Simulation summary

[r2SCAN+rVV10] single Mo adatom on bare C54-TiSi2(001) (remark: this method missed its lab check on metal adatoms; the thin slab distorts; the surface is metastable, as it has a lower form; one such structure, met by chance): Ead from the free atom, after surface incorporation or rearrangement = -6.964 eV